First-principles data

h-BN, Mg_B–V_N pair, S = 1/2 center of roughly Cs symmetry in charge state -1, lattice constants from experiment by PBEsol on HSE06 geometries => summed spin population Σρ(B) 0.74 electrons, summed spin population Σρ(Mg) 0.08 electrons, summed spin population Σρ(N) 0.18 electrons